Computed values

RPBE ΔSCF on r2SCAN+rVV10 geometries predicts that a surface Ru atom (bonded to 6 Al and 4 Ru, and to 2 C of the adsorbate; 0.2 Å above the adsorbate-free surface's top heavy atom) beside intact adsorbed CoCp2 on clean RuAl(110) (adsorption density 1.00 nm⁻²) (remark: its lab check passed, but had no case like this; partly dissociated, with a bond stretched by over 18%; may be in another magnetic state; its calibration, in a metal, may not carry over; at best metastable, as a reacted form is lower) has an EB(Ru 3d5/2) (EF = 0, calibrated to one experimental line) of 279.03 eV.
RPBE ΔSCF on r2SCAN+rVV10 geometries gives a surface Ru atom (bonded to H and 9 Ru; 1.2 Å below the adsorbate-free surface's top heavy atom) beside intact adsorbed 2,2,6,6-tetramethyl-3,5-heptanedione (enol) on (2×2)-O_hcp/Ru(0001) at θ_O = 0.25 (adsorption density 0.57 nm⁻²) (remark: its lab check passed, but had no case like this) an EB(Ru 3d5/2) (EF = 0, calibrated to one experimental line) of 279.54 eV and a Ru 3d5/2 BE shift from the substrate signal of -0.46 eV.